| crystal | space group | theory | result |
|---|---|---|---|
| Ni3Sn | Pmmn | r2SCAN meta-GGA | Ni 3d partial density of states at the Fermi level per eV per Ni atom 0.62; Sn 5s partial density of states at the Fermi level per eV per Sn atom 0.040; Sn 5p partial density of states at the Fermi level per eV per Sn atom 0.23 |
| HfNi9Ge2 | P4/mmm, tetragonal | r2SCAN meta-GGA | Hf 5d partial density of states at the Fermi level per eV per Hf atom 0.069; Ni 3d partial density of states at the Fermi level per eV per Ni atom 0.48; Ge 4s partial density of states at the Fermi level per eV per Ge atom 0.022; Ge 4p partial density of states at the Fermi level per eV per Ge atom 0.12 |
| LaNiZnN | P4/nmm, tetragonal | r2SCAN meta-GGA | La 5d partial density of states at the Fermi level per eV per La atom 0.16; La 4f partial density of states at the Fermi level per eV per La atom 0.027; Ni 3d partial density of states at the Fermi level per eV per Ni atom 0.27; Zn 3d partial density of states at the Fermi level per eV per Zn atom 0.007; N 2p partial density of states at the Fermi level per eV per N atom 0.088 |
| Ti2Zn17 | R-3m | r2SCAN meta-GGA | Ti 3d partial density of states at the Fermi level per eV per Ti atom 1.90; Zn 3d partial density of states at the Fermi level per eV per Zn atom 0.006 |